Calculated properties

r²SCAN-L predicts that a neutral Y antisite on the Cu site (Y_Cu) in rhombohedral Y2Ru3Cu (R-3m) (24-atom cell) has a density of states within about 0.4 eV of the Fermi level of 1.020 states/eV per atom.
r²SCAN+D3(BJ)-ATM predicts that C at the N position (C_N) (next to 1 Al and 3 In) in rhombohedral InAlN2 (R3m) (1 in 16) has a substitution energy of 3.70 eV.
LDA gives Sn substituting for Sb (3-fold site) in YSb4Te7 (P-3m1) (1 in 12) a density of states within about 0.4 eV of the Fermi level of 0.347 states/eV per atom.
MACE-MPA-0 (machine-learned potential) predicts that LaScPd2 (P4/mmm) has an elastic constant C44 of 22.07 GPa, a Poisson's ratio (Hill average) of 0.344, a longitudinal speed of sound in a polycrystal of 3.672 km/s, a transverse speed of sound in a polycrystal of 1.792 km/s and an elastic Debye temperature of 216.6 K.
LDA predicts that the (110) surface of RbUAuSe3 (Cmcm) (7.9 Å film) has a density of states within about 0.2 eV of the Fermi level of 1.373 states/eV per atom, a spin polarisation near the Fermi level of 100 % and a largest spin moment on one atom of 1.847 μB.
PBEsol predicts that TiNi2Si2 (I4/mmm) has a density of states within about 0.4 eV of the Fermi level of 0.680 states/eV per atom, a shear modulus (Hill average) of 68.02 GPa, a Young's modulus (Hill average) of 181.3 GPa, an elastic constant C11 of 222.0 GPa, an elastic constant C12 of 141.5 GPa and an elastic constant C13 of 154.7 GPa.
r2SCAN predicts that a (100)-oriented monoclinic PdNi4 surface (C2/m) (10.8 Å film) (remark: doubtful: it includes the strain energy of another functional's geometry) has a surface energy of 2.05 J/m².
r2SCAN predicts that a (110)-oriented monoclinic Pd2NiAu3Sn6 surface (C2/m) (12.1 Å film) has a surface energy of 0.93 J/m².